DFT results

| Crystal | Theory | Remark | Result |
|---|---|---|---|
| GaN covered by amorphous La0.5Y0.5O0.91N0.39 | dielectric-dependent PBE0 | a learned potential made the glass | calculated insulator gap 3.158 eV |
| Pt/InP(001) | r2SCAN | - | interface energy -0.88 J/m² |